Computed values

the step Ru(acac)3* → Ru(CH₃C(O)CHC(CH₂)O)(acac)2* + H* on the (0001) face of ruthenium precovered by 5.7 CO adsorbates per nm² (1.59 nm² cell, acac: acetylacetonate) was studied in rev-vdW-DF2, where its C–H distance in the transition state, breaking bond equals 1.51 Å, its TS imaginary mode frequency with a frozen slab (absolute value) equals 921 cm^-1, its net charge on the adsorbate at the saddle point (Bader partitioning) equals -0.55 e and its ΔZPE‡ (forward) equals -0.13 eV.
the reaction Cu(cyclo[CCH2CH2CHCHCH2CH2CH])(hfac)* → Cu(hfac)* + cyclo[CCH2CH2CHCHCH2CH2CH]* on Al/Cu-terminated θ-CuAl2(101) (hfac: hexafluoroacetylacetonate) was studied in harmonic transition-state theory on r2SCAN+rVV10//rev-vdW-DF2 (remark: the same calculation in rev-vdW-DF2 missed its lab check on barriers; the saddle has no imaginary mode on a rigid slab; the barrier may be too low, as DFT didn't follow the whole path), where its log10 of the forward rate constant in s⁻¹ at 200 °C equals 10.6, its log10 of the forward rate constant in s⁻¹ at 300 °C equals 11.0, its log10 of the forward rate constant in s⁻¹ at 400 °C equals 11.3 and its lg(k_rev/s⁻¹) at 300 °C, site-normalised, unit coverages equals 4.0.
The Va_Mg–F_O center in MgO (magnesium oxide) [Fm3̄m, #225] (charge 0, spin 1/2, about C4v symmetry, nucleus: Mg with 6 O at 2.04 to 2.15 Å, 2.15 Å from the atom with the most spin, mean of 4 alike) was studied in PBEsol on HSE06 geometries (remark: HSE06, which gave the structure, may spread the hole too far; the isotropic part lacks core polarization), where its A_iso(²⁵Mg) equals 1.86 MHz and its anisotropic ²⁵Mg hyperfine coupling constant b (A∥ = a + 2b) equals -0.11 MHz.
Mg on Ga's site next to Zn on Ga's site in zinc-blende GaP [F-43m] (charge -1, spin 1/2, about Cs symmetry, nucleus: P with 4 Ga at 2.35 to 2.37 Å, 3.73 Å from the atom with the most spin, mean of 2 alike) was studied in DFT-HSE06 (remark: probably depends on the cell's size; the isotropic part lacks core polarization), where its ³¹P Fermi contact hyperfine constant equals 8.99 MHz and its anisotropic part of the ³¹P hyperfine tensor, (A∥ − a_iso)/2 equals 12.9 MHz.
Within RPBE, a 6-atom Fe cluster on TiN(111), with a full layer of F in the places of the next N (lowest form found, unreacted with the surface) (remark: the same calculation in r2SCAN+rVV10 missed its lab check; a larger cell may hold a lower, longer shape; rests on an intact structure that is metastable against reacting with the surface; an idealized termination) is found to have an island binding energy per atom with respect to well-separated adatoms (> 0 if bound) of 1.99 eV, a dissociation energy for loss of one atom as an isolated adatom of 3.02 eV, a formation energy per atom relative to the bulk metal of 1.93 eV, an average binding energy per atom of the supported cluster, free-atom reference (positive = bound) of 2.34 eV, an energy required to break up into separate 4- and 2-atom clusters on the surface of 4.18 eV and an energy required to break up into separate 3- and 3-atom clusters on the surface of 4.69 eV.
Within rev-vdW-DF2//r2SCAN+rVV10, the etch step (*Si)2SiF2 + Br(g) → (*Si)SiBrF2 + *Si• (Br• breaking the Si-Si back bond; once the site has reacted with 1 F2) on Si(111) with one F bonded to every outermost Si atom (surface area of 1.15 nm² per cell) (remark: not checked against measurements; an adsorbed atom starts beneath the surface; the path was followed in a higher electronic state; without the halogen atom's spin-orbit coupling) is found to have an energy change from the separated reactants to the product of -1.64 eV.
Within PBEsol on HSE06 geometries, an O vacancy (charge 0; 0.8 Å into the amorphous SiO2 from the SiO2/Hf0.5Zr0.5O2 interface nearest the channel's lower face; nearest its centre are O at 0.8 Å, Si at 2.1 Å and Hf at 2.2 Å) in a stack of Hf₀.₅Zr₀.₅O₂-on-SiO₂ dielectric stack on the (001) surface of silicon (remark: atoms' shifts narrowly missed their lab check; one small model of the interface; atoms move off their sites) is found to have a defect-induced initial-state ΔEB(O 1s) for one atom at a distance of 0.8 Å from the defect center of -0.96 eV, a defect-induced initial-state ΔEB(Si 2p) for one atom at a distance of 2.1 Å from the defect center of -0.99 eV, a defect-induced initial-state ΔEB(Hf 4f) for one atom at a distance of 2.2 Å from the defect center of -0.37 eV, a defect-induced initial-state ΔEB(Zr 3d) for one atom at a distance of 2.6 Å from the defect center of -0.01 eV, a defect-induced initial-state ΔEB(O 1s) for one atom at a distance of 2.6 Å from the defect center of 0.21 eV and a defect-induced initial-state ΔEB(O 1s) for one atom at a distance of 2.7 Å from the defect center of 0.29 eV.
The Va_O–Sc_Zr center in monoclinic zirconia (charge +2, spin 1/2, on the O site with 3 Zr at a mean 2.09 Å, about C1 symmetry, nucleus: Zr with 7 O at 2.05 to 2.36 Å, 2.36 Å from the atom with the most spin) was studied in DFT-HSE06 (remark: the isotropic part lacks core polarization), where its ⁹¹Zr dipolar hyperfine term T (A∥ = a_iso + 2T) equals -0.65 MHz.
CH₃-covered Al/Ru-terminated RuAl(110) (in-plane cell area 1.01 nm²) was studied in r2SCAN+rVV10//rev-vdW-DF2 (remark: not checked against measurements; the slab's lower magnetic state isn't used), where its ΔE_ads per adsorbate (mean, 10.9 nm^-2, negative = exothermic) equals -1.53 eV and its ΔE_ads per adsorbate (mean, 11.8 nm^-2, negative = exothermic) equals -1.38 eV.
An In atom (neighbours O at 2.11, 2.13, 2.15, 2.19, 2.20 and 2.20 Å; nearest metal In at 3.18 Å; 2.55 Å from the defect) at interstitial H (charge +1; as a hydroxyl; nearest metals In at 2.5 Å, In at 2.6 Å, In at 2.6 Å, In at 3.0 Å and In at 3.4 Å) in a-In₂O₃ was studied in DFT-r2SCAN (remark: not checked against measurements; a learned potential made the glass; without the cell's charged background, about 0.2 eV higher per unit of positive charge; with the core hole its sign may differ), where its ΔEB(In 1s, initial state) with respect to the pristine-film In average equals 0.14 eV and its initial-state In 1s core-level binding energy shift relative to the same atom in the defect-free structure equals 0.45 eV.
Within DFT-PBEsol, the band of the antisymmetric S-O stretch of O bonded to Hf and S (one mode per cell) at the reacting site after the step OH* + MeSO3H → O3SMe* + H2O on hydroxylated monoclinic HfO2(-111), with 2.3 terminal OH and 2.3 bridging OH per nm² (1.3 nm² cell) (remark: not checked against measurements; the product may have lower forms; rough, from few k-points) is found to have a sum of the two in-plane components of the infrared intensity per cell of 580 km/mol.
Within r2SCAN ΔSCF on HSE06 geometries, a Hf atom (bonded to 6 O at 1.99 to 2.31 Å; 5.5 Å from the defect's centre; 1.4 Å into the orthorhombic Hf0.5Zr0.5O2 from the interface) at an O vacancy with added 2 H (charge +4; 0.4 Å into the amorphous SiO2 from the interface) in a stack of (100)-oriented orthorhombic Hf₀.₅Zr₀.₅O₂ on amorphous SiO₂ (remark: atoms' shifts narrowly missed their lab check; one small model of the interface; the alloy is an ordered stand-in; the passivant doesn't stay bonded at the defect; the frozen core made Hf's shifts 21% too large in test molecules) is found to have a ΔBE Hf 4f vs. the mean reference line in pristine orthorhombic Hf₀.₅Zr₀.₅O₂ of 0.85 eV.
A free-standing (110) slab, 0.21 nm thick, of PtAl₂ (platinum dialuminide) [Fm3̄m, #225] (1 monolayer) was studied in RPBE on rescaled r2SCAN geometries (remark: not checked against measurements), where its excess energy with respect to bulk at 0 K equals 1.263 eV per atom and its excess energy per unit nominal surface area at 0 K equals 1.20 J m-2.
Within ωB97M(2) with measured sublimation enthalpies, the reaction PtF6(g) + 6 CH3CH2I(g) + 3 H2(g) → Pt(s) + 6 C2H4(g) + 6 HF(g) + 6 HI(g) (remark: the same calculation in ωB97M-V missed its lab check) is found to have a ΔH_rxn(298 K) of -4.98 eV.
Within r2SCAN ΔSCF, the metal atom (of those within 4 Å) whose 1s level changes most at interstitial H (charge +1) in a-InGaO (In:Ga = 3:1) (remark: not checked against measurements; a learned potential made the glass; some sites aren't minima in HSE06; some sites include a lasting rearrangement of the glass) is found to have a site-to-site variation (1σ) in the Ga 2p core-level shift across the 8 sites where the atom in question is Ga of 0.23 eV.
Within rev-vdW-DF2, the Al(C₂H₅)₃I* → Al(C₂H₅)₃* + I* step on the (001) face of Al/Cu-terminated η2-CuAl, indexed with b < c < a (remark: this method puts whole depositions too far uphill) is found to have a reaction energy relative to isolated adsorbed species, without coadsorbate interactions of -0.35 eV.
Within PBEsol on rescaled r2SCAN geometries, the F_Mo–N_i pair (with F off-center) in Mo (molybdenum) [Im3̄m, #229] (supercell: 108 sites, separation: 2.51 Å, shared host neighbors: none, Mo neighbors: 5 for F, 5 for N) (remark: not checked against measurements; may include binding to the vacancy beside F; the interaction reaches far, so further shells and periodic images may matter) is found to have a binding energy (positive for attraction) of 1.899 eV.
The reaction Sc* + F* + Hacnac(g) → Sc(acnac)* + HF(g) (acnac = 4-iminopent-2-en-2-olate) at a top Sc atom (originally bonded to 5 F) on ScF₃(100) surface at its five-coordinated site (surface area of 1.62 nm² per cell) was studied in ωB97M-V//r2SCAN+rVV10 (remark: not checked against measurements; includes a rearrangement of the surface), where its ΔE_rxn for the ligand-uptake step equals -0.59 eV.
Within PBEsol on r2SCAN+rVV10 geometries, Nb substituting for Hf at the 180° domain wall on (100) in ferroelectric orthorhombic (Pca2_1) HfO₂ (tetragonal distortion reversed and polar layers not offset, charge +1, defect at fractional (0, 0, 0) of the non-polar parent cell, one defect per 51 Å² of wall, wall migrating with O moving across the cation plane) (remark: not checked against measurements; uncorrected for its images' field, which can attract the wall) is found to have an activation energy of the single wall step that crosses the defect, taken in the easier direction of 0.128 eV, an Eb (wall step through the defect, harder direction) of 0.200 eV, a highest overall energy barrier for domain-wall motion past the defect in the easier direction of 0.197 eV and an overall energy barrier for the domain wall to pass the defect, harder direction of 0.200 eV.
Within HISS, Al substituting for Si near the Si₃N₄/Al₀.₂₅Ga₀.₇₅N interfaces on both polar faces (0.8 Å into the amorphous Si3N4 from interface 2, the N face, (000-1), of Al0.25Ga0.75N against Si3N4, at a site bonded to 4 N) (remark: one site in one model; the same calculation in HSE06 missed its lab check) is found to have a 0/-1 trap level above the Al₀.₂₅Ga₀.₇₅N valence band edge of 1.44 eV.
Within DFT-r2SCAN, a free-standing (111) slab, 0.76 nm thick, of CoSi (cobalt monosilicide) [P2₁3, #198] (H-covered top face (3 atoms per nm², ordered), Co termination cut 0.71 Å above the next Si layer, opposite face unlike it, 12 atomic planes, current along [12̄1] at 300 K) (remark: not checked against measurements; magnetic here, unlike the bulk, perhaps spuriously; functionals differ widely on its moments; very sensitive to the Fermi level) is found to have a conductance per unit width in the ballistic limit of 0.618 G₀/nm, a ballistic conductance normalised to cross-sectional area of 0.0631 ×10¹⁵ S/m², a ballistic conductance per unit area relative to bulk of 0.949, a relative conductivity σ/σ_bulk (constant-τ approximation, same τ for both) of 1.05, a majority-spin fraction of the ballistic conductance of 99 % and a fraction of the adsorbate-free film's ballistic conductance along the same lattice direction of 0.348.
Tc on Si's site in alpha-quartz SiO2 [P3221] (charge -1, spin 2, about C2 symmetry, nucleus: Si with 4 O at 1.58 to 1.63 Å, 3.19 Å from the atom with the most spin, mean of 2 alike) was studied in DFT-HSE06, where its net unpaired spin inside the atomic Voronoi polyhedron equals 0.011 electrons, its s-orbital spin population in the atom's PAW sphere equals 0.003 electrons, its p-projected spin magnetization within the atom's PAW sphere equals 0.004 electrons and its Nd↑ − Nd↓ in the atom's PAW sphere equals 0.004 electrons.
Within r2SCAN on r2SCAN+rVV10 geometries, a surface O atom (bonded to H and Zn, and to Ga of the adsorbate; 0.6 Å above the adsorbate-free surface's top heavy atom) beside the adsorbed product of the step O-Ga(NMe2)2* + H2O → O-Ga(NMe2)(OH)* + HNMe2 (earlier: Ga(NMe2)3 monomer binds at O-H and loses NMe2 as HNMe2) on hydroxylated wurtzite ZnO(0001) (5.6 bridging OH/nm²) (adsorbed at a surface density of 0.92 × 10¹⁴ per cm²) (remark: the slab has an unscreened polarization field; the product may have lower forms) is found to have a ground-state q_Bader(O) of -1.29 e and an O Bader charge (core-hole state, incl. hole charge) of -0.98 e.
Se_O in tetragonal rutile tin dioxide (isotropic average, charge-neutral defect, Se displaced from the lattice site after relaxation) was studied in r2SCAN + T-matrix and Boltzmann transport (remark: this method missed its lab check), where its lattice contribution to the thermal conductivity at 300 K with 1 × 10¹⁷ defects per cm³ equals 47.1 W/(m K), its κ_lat(300 K) at a defect concentration of 1×10¹⁸ cm⁻³ equals 46.8 W/(m K), its phonon contribution to the thermal conductivity at 300 K with 1 × 10¹⁹ defects per cm³ equals 44.4 W/(m K), its lattice thermal conductivity at 300 K for a defect concentration of 1 × 10²⁰ cm⁻³ equals 32.1 W/(m K) and its κph (T = 300 K, n_def = 1 × 10²¹ cm⁻³) equals 14.5 W/(m K).